First-principles data

Within HISS, an O dangling bond (backed by two Hf) with added H near the interface of amorphous HfO2 on monolayer WS2 (1.2 Å into the amorphous HfO2 from interface 1) (remark: one site in one model; shallow levels aren't counted; a lower structure may be missing) is found to have an energetically favored charge state across the whole bandgap of monolayer (ML) WS2 of 0.00 e.